In₂NAs (No. 156) | DFT (PBEsol) (remark: doubtful) | c-axis Drude plasma frequency: 1.774 eV
magnesium lanthanum gold germanide MgLaAuGe₂ (No. 119) | DFT (r2SCAN) (remark: doubtful) | c-axis Drude plasma frequency: 4.237 eV
YScCu (I4mm), on the lattice of YScAg | DFT (r2SCAN) (remark: doubtful: two programs disagree under PBEsol) | c-axis Drude plasma frequency: 2.500 eV | in-plane ρλ product: 18.98 10⁻¹⁶ Ω m² | ρ_0λ along c: 22.01 10⁻¹⁶ Ω m²
HfTiCu (P4/nmm) | DFT (r2SCAN) (remark: doubtful) | c-axis Drude plasma frequency: 2.364 eV
Lu-Zn-Ga compound LuZnGa₃ (No. 107) | DFT (r2SCAN) (remark: doubtful) | c-axis Drude plasma frequency: 3.261 eV
Ti-Ni-Ga compound Ti₂NiGa (No. 123), in the unit cell of Sc₂NiGa | DFT (r2SCAN) (remark: doubtful: two programs disagree under PBEsol) | c-axis Drude plasma frequency: 2.705 eV
barium zinc copper phosphide Ba₂ZnCuP₂ (No. 187) | DFT (PBEsol) | c-axis Drude plasma frequency: 1.115 eV | direction-averaged ρλ: 24.80 10⁻¹⁶ Ω m² | in-plane ρλ product: 17.97 10⁻¹⁶ Ω m² | ρ_0λ along c: 103.0 10⁻¹⁶ Ω m² | Hill-averaged Poisson ratio: 0.235 | longitudinal sound speed in the polycrystalline material: 4.539 km s⁻¹
AgBaSiGe₂ (No. 107) | DFT (PBEsol) (remark: doubtful) | c-axis Drude plasma frequency: 2.314 eV | ρ_0λ along c: 67.01 10⁻¹⁶ Ω m²
barium yttrium antimonide BaYSb (No. 129) | DFT (PBEsol) (remark: doubtful) | c-axis Drude plasma frequency: 1.539 eV
Pt-Rh compound PtRh₂ (No. 164), in the unit cell of PtPd₂ | DFT (PBEsol) (remark: doubtful) | c-axis Drude plasma frequency: 7.390 eV
Zr-Zn-Al compound Zr₂ZnAl (No. 139) | DFT (r2SCAN) (remark: doubtful) | c-axis Drude plasma frequency: 2.481 eV
V-Cu-Al compound VCuAl (No. 107), in the unit cell of TaCuAl | DFT (r2SCAN) (remark: doubtful) | c-axis Drude plasma frequency: 1.755 eV